[transition-state theory on rev-vdW-DF2//r2SCAN+rVV10] hydroxylated α-cristobalite SiO2(101) (4.9 single silanols/nm²), reaction BuSH → SBu* + H* (by S-H scission, opening one of the surface's Si-O bonds; BuSH = butanethiol), 1.63 nm² cell, gas at 10 Pa (remark: this method missed its lab check on sticking probabilities; with estimated vibrations): lg(k/s⁻¹) for the reaction starting from the adsorbed state, 250 °C = -4.6
[ωB97M-V without VV10//ωB97X-D3(BJ)] gaseous Zn(OH)(dmap), name: (1-dimethylamino-2-propoxo)(hydroxo)zinc: total dipole moment = 3.37 D
[r2SCAN+rVV10] Sc-doped wurtzite AlN with Sc on 50% of cation sites, (0001) film at -2% biaxial strain, one quasi-random Al24Sc24N48 cell, lowest unconstrained path found for polarization reversal in 48 formula units (remark: not checked against measurements): ΔE_sw (switching barrier) = 58.8 meV per formula unit
[DD-PBE0 on HSE06 geometries] monoclinic HfO2 [P21/c], Ti on Hf's site next to a vacancy of O, charge +1, spin 1/2, on the O site with 3 Hf at a mean 2.08 Å, about C1 symmetry, nucleus: Ti with 6 O at 1.96 to 2.28 Å, part of the defect and with the most spin (remark: not checked against measurements): ⁴⁷Ti quadrupolar coupling constant = -40.8 MHz
[scalar-relativistic Hartree-Fock] an isolated pair of neutral Zn and Bi atoms, lowest electronic state found, head-on collision, by centre-of-mass energy (remark: not checked against measurements): r_min(E = 300 eV) = 0.928 angstrom, r_min(E = 1000 eV) = 0.683 angstrom, r_min(E = 3000 eV) = 0.502 angstrom
[r2SCAN meta-GGA] single interstitial K atom in a-Ga2O3, charge +1, Fermi level at mid-gap, mean over cells' lowest sites (remark: not checked against measurements; a learned potential made the glass): incorporation energy with respect to bulk K = -3.13 eV, E_sol vs. isolated K atom = -3.97 eV
[transition-state theory on optB88-vdW//r2SCAN+rVV10] clean Mo(110) surface, bis(ethylbenzene)molybdenum adsorbed on a full inhibitor layer of aniline (bound by aniline → C6H6N* + ½ H2; 2.6 per nm²), 1.54 nm² cell (remark: not checked against measurements; a structure isn't fully relaxed; with estimated vibrations): Arrhenius E_des for intact molecular desorption at 250 °C = 0.98 eV, lg(k_des/s⁻¹), molecular desorption, T = 150 °C = 6.7, lg(k_des/s⁻¹), molecular desorption, T = 250 °C = 9.0, lg(k_des/s⁻¹), molecular desorption, T = 350 °C = 10.5
[r2SCAN+rVV10] tetragonal (P4mm) phase of bulk PbTiO3, at -1% biaxial strain in its (001) plane (remark: not checked against measurements): spontaneous polarization normal to (001) = 101.3 μC/cm²
[LAK on r2SCAN geometries] amorphous oxide of In and Zn in the atomic ratio 2:1, In atom (bonded to 6 O; 3.20 Å from the defect) at an O vacancy (charge +2; the missing O was bonded to 3 In; nearest metals In at 2.2 Å, In at 2.4 Å, In at 2.6 Å, In at 3.2 Å and Zn at 3.3 Å) (remark: such values missed their lab check, which had only other elements; a learned potential made the glass): quadrupole coupling constant C_Q of ¹¹⁵In = -138 MHz
[HSE06 on r2SCAN geometries] amorphous oxide of Ga and Zn in the atomic ratio 5:1, Ga atom (bonded to 5 O; 3.86 Å from the defect) at interstitial H (charge -1; as a hydroxyl; nearest metals Ga at 2.3 Å, Zn at 2.4 Å, Ga at 2.5 Å, Ga at 2.6 Å and Ga at 2.7 Å) (remark: such values missed their lab check; a learned potential made the glass; metals trap two of the electrons, and in HSE06 such forms are almost never as stable as charge +1; includes a lasting rearrangement of the glass): ⁷¹Ga quadrupole coupling C_Q (eQV_zz/h) = 16.9 MHz
[ωB97M-V/C-PCM//B3LYP-D4] aqueous Si(OH)2F-CH2SiH3 + HF2⁻ reaction (Si-C bond broken, SiC or SiCO cluster model), 3 further explicit waters, etchant at 1 mol/L, associative path (remark: this method missed its lab check): ΔG‡(25 °C, largest rise from reactants or any earlier minimum) = 144.7 kJ/mol, log10 of the Eyring rate constant per bond (s⁻¹) at 25 °C and 1 M etchant = -12.6
[r2SCAN+rVV10] lone Al atom on unsupported monolayer 1H-MoS2 with one S vacancy on the upper face, under 6% in-plane biaxial tension, where it lands from above: Bader charge on the Al atom = 1.42 e, Hirshfeld spin moment of Al = 0.01 μB, total magnetic moment = 1 μB, minimum Al–Mo distance = 2.56 angstrom
[PBEsol ΔSCF on r2SCAN+rVV10 geometries] gaseous trifluoroacetylacetone (enol) (Htfac), C atom (bonded to O and 2 C; C-O 1.31 Å, C-C 1.38 to 1.48 Å), isolated molecule: C 1s CEBE (vs. vacuum, calibrated to one measured line) = 293.62 eV, C 1s binding energy shift relative to C bonded to 4 H in gas-phase CH4 = 2.78 eV
[rev-vdW-DF2 on r2SCAN+rVV10 geometries] Si28B24N54C8H10 model of amorphous SiBCN with 8 at.% hydrogen, one CH4 molecule, at one cell's bottleneck, in a ring of 4 Si, 3 B and 7 N atoms, centred 1.54 Å from the nearest atom of the undisturbed glass, closest contact H to B 1.56 Å (remark: not checked against measurements; the glass is a bond-switching model; for the intact gas, which may also react with the glass): permeation barrier (highest point on the lowest-barrier path through the glass, relative to the free gas) = 4.70 eV
[harmonic transition-state theory on optB88-vdW//rev-vdW-DF2] the reaction Rh(MeCp)(chd)* + O* → Rh(cyclo[C(CH2)CHCHCHCH])(chd)* + OH* on Rh(211), chd: 1,3-cyclohexadiene (remark: the same calculation in rev-vdW-DF2 missed its lab check on barriers): log₁₀(k_1/s⁻¹), forward step, per site with θ = 1 for each adsorbed reactant, T = 200 °C = 3.3, log₁₀(k_1/s⁻¹), forward step, per site with θ = 1 for each adsorbed reactant, T = 300 °C = 4.9, log₁₀(k_1/s⁻¹), forward step, per site with θ = 1 for each adsorbed reactant, T = 400 °C = 6.0
[rev-vdW-DF2] Ni(CO)4 on Ni/Si-terminated NiSi(111) with 2.6 preadsorbed H atoms/nm², 1.16 nm² cell (remark: this method missed its lab check on clean surfaces; an adsorbed state may be short-lived): surface binding energy of the adsorbate, E_b (negative if bound) = -0.86 eV, shift in adsorption energy vs. the clean surface (positive if weaker) = 0.29 eV
[r2SCAN+rVV10] clean Ru(0001) surface, reaction HfCp(NMe2)3 → C11H22HfN3* + H* (by C-H scission; HfCp(NMe2)3 = (cyclopentadienyl)tris(dimethylamido)hafnium) at a full inhibitor layer of benzotriazole (bound by benzotriazole → C6H5N3*; 1.9 per nm²), less one molecule per cell,, 1.57 nm² cell (remark: not checked against measurements): energy change of reaction from isolated reactants to adsorbed products = -2.25 eV
[HSE06 ΔSCF] SiO2/Si(110), O atom (bonded to 2 Si at 1.56 to 1.83 Å with an angle of 173°; 3.6 Å from the defect's centre; 3.5 Å into the amorphous SiO2 from the interface) at an O dangling bond (backed by one Si) (charge -1; 5.8 Å into the amorphous SiO2 from the interface) in a stack (remark: atoms' shifts narrowly missed their lab check; one small model of the interface; atoms move off their sites): O 1s core-electron binding energy shift (ΔCEBE), zeroed at the interior average of the amorphous SiO2 film without the defect = -2.60 eV
[ωB97M-V//ωB97X-D3(BJ)] gaseous ZrF4(AsH3), name: (arsine)tetrafluorozirconium: contribution of zirconium 4d atomic orbitals to the molecular orbital holding the excess electron in the relaxed anion = 42 %, contribution of hydrogen 1s atomic orbitals to the molecular orbital holding the excess electron in the relaxed anion = 18 %, contribution of arsenic 4p atomic orbitals to the molecular orbital holding the excess electron in the relaxed anion = 11 %, contribution of zirconium 5s atomic orbitals to the molecular orbital holding the excess electron in the relaxed anion = 8 %, contribution of fluorine 2p atomic orbitals to the molecular orbital holding the excess electron in the relaxed anion = 6 %, proportion of the added electron's orbital lying outside the occupied shells of the free atoms at the optimized anion geometry = 12 %
[r2SCAN+rVV10] Ce-alloyed polar Pca2₁ Hf0.5Zr0.5O2 with Ce on 6.25% of cation sites, (001) film at -2% biaxial strain, one quasi-random Hf15Zr15Ce2O64 cell, uniform polarization reversal through the tetragonal structure (remark: this method missed its lab check; real films switch at far lower fields): intrinsic switching field from the maximum slope of the energy path, forward = 12.9 MV/cm, intrinsic switching field from the maximum slope of the energy path, backward = 12.4 MV/cm
[r2SCAN+rVV10] clean W(110) surface, inhibitor layer of methoxytrimethylsilane (bound by SiMe3(OMe) → SiC4H11O* + ½ H2), 1.48 nm² cell (remark: this method missed its lab check on layers' densities and losses; a molecule has in effect broken): incremental reaction energy per molecule from 1.3 to 2 molecules per nm² = -1.69 eV, incremental reaction energy per molecule from 2 to 2.7 molecules per nm² = -0.69 eV, incremental reaction energy per molecule from 2.7 to 3.4 molecules per nm² = 1.07 eV
[r2SCAN+rVV10] amorphous Al2O3 surface with an OH density of 7.2 nm⁻², reaction O-H* + Mo(NtBu)2(NMe2)2 → O-Mo(NtBu)2(NMe2)* + HNMe2 (Mo(NtBu)2(NMe2)2 = bis(tert-butylimido)bis(dimethylamido)molybdenum) at a full inhibitor layer of acetylacetone (enol) (bound by Hacac + OH* → C5H7O2* + H2O; 3.6 per nm²), 1.11 nm² cell (remark: not checked against measurements; a surface atom is drawn up, over an unknown barrier; an unconfirmed saddle; crowded by its periodic images; one patch of a glass that a learned potential made; the slab has a lower form): E_a from the adsorbed state = 1.61 eV
[ωB97M-V//ωB97X-D3(BJ)] electron-attachment-induced CO loss from gas-phase RuF(CO)4 giving RuF(CO)3⁻ (remark: not checked against measurements): thermochemical threshold E_th(0 K) = -1.58 eV
[HSE06 hybrid DFT] substitutional F on the O site in amorphous In-Zn-O (In:Zn = 1:2), at an O site originally bonded to In at 2.11 Å, In at 2.13 Å, In at 2.26 Å, In at 2.32 Å (remark: a learned potential made the glass; not checked against measurements; one site in one model; the ion has left its site, so it's more like an interstitial near a neutral vacancy; includes a lasting rearrangement of the glass): (-/+) level's depth below the conduction band minimum = -0.71 eV